Calculated properties

HSE06 run on orthorhombic KSnH (Ama2, #40), -2% biaxial strain in the (001) plane finished: unit-cell parameter a = 4.570 Å, lattice parameter b = 12.88 Å, unit-cell parameter c = 5.622 Å, density ρ = 3.188 g/cm³, average nearest-neighbour interatomic distance = 2.076 Å, shortest Sn–X distance (X in the first shell) = 1.801 Å
r2SCAN run on rhombohedral Ga7Sb5As2 (R3m, #160) finished: unit-cell parameter a = 4.251 Å, unit-cell parameter c = 72.72 Å, density ρ = 5.458 g/cm³, average nearest-neighbour interatomic distance = 2.571 Å, shortest As–X distance (X in the first shell) = 2.454 Å, maximum first-shell bond length around arsenic = 2.561 Å
HSE06 run on tetragonal ScAlN2 (P4/mmm, #123), at 6 GPa finished: unit-cell parameter a = 3.019 Å, unit-cell parameter c = 4.277 Å, density ρ = 4.257 g/cm³, average nearest-neighbour interatomic distance = 2.135 Å, shortest Sc–X distance (X in the first shell) = 2.135 Å, maximum first-shell bond length around scandium = 2.139 Å
r2SCAN run on CaPdRuSi2 (I-4m2) finished: unit-cell parameter a = 4.091 Å, unit-cell parameter c = 10.09 Å, density ρ = 5.972 g/cm³, average nearest-neighbour interatomic distance = 2.553 Å
r2SCAN run on TiIrCoAl (F-43m), at 12 GPa finished: unit-cell parameter a = 5.890 Å, density ρ = 10.60 g/cm³, average nearest-neighbour interatomic distance = 2.550 Å, shortest Ti–X distance (X in the first shell) = 2.550 Å, maximum first-shell bond length around titanium = 2.550 Å, relative volume change = -5.025 %
r2SCAN run on KZnP (P4/nmm) finished: unit-cell parameter a = 4.185 Å, unit-cell parameter c = 7.673 Å, density ρ = 3.348 g/cm³, average nearest-neighbour interatomic distance = 2.748 Å
r2SCAN run on rhombohedral InGa3BP5 (R3m, #160) finished: unit-cell parameter a = 3.798 Å, unit-cell parameter c = 47.04 Å, density ρ = 4.151 g/cm³, average nearest-neighbour interatomic distance = 2.266 Å
r2SCAN run on orthorhombic Li3ClI2 (Imm2, #44) finished: unit-cell parameter a = 4.340 Å, lattice parameter b = 13.07 Å, unit-cell parameter c = 5.990 Å, density ρ = 3.031 g/cm³, average nearest-neighbour interatomic distance = 2.515 Å, shortest Li–X distance (X in the first shell) = 2.375 Å
r²SCAN+D3(BJ) run on monoclinic HfZrS3Te (Cm, #8), +1.5% biaxial strain in the (100) plane finished: unit-cell parameter a = 14.09 Å, lattice parameter b = 3.790 Å, unit-cell parameter c = 6.539 Å, density ρ = 5.300 g/cm³, average nearest-neighbour interatomic distance = 2.605 Å, shortest S–X distance (X in the first shell) = 2.527 Å
r2SCAN run on BeZn4S3Te2 (R3m) finished: unit-cell parameter a = 3.959 Å, unit-cell parameter c = 48.68 Å, density ρ = 4.688 g/cm³, average nearest-neighbour interatomic distance = 2.384 Å
r2SCAN run on V4W (R-3m) finished: unit-cell parameter a = 4.274 Å, unit-cell parameter c = 13.07 Å, density ρ = 9.343 g/cm³, average nearest-neighbour interatomic distance = 2.586 Å
r2SCAN run on orthorhombic InB4N5 (Imm2, #44), at 1.5 GPa finished: unit-cell parameter a = 2.702 Å, lattice parameter b = 14.03 Å, unit-cell parameter c = 3.869 Å, density ρ = 5.166 g/cm³, average nearest-neighbour interatomic distance = 1.623 Å, shortest In–X distance (X in the first shell) = 2.050 Å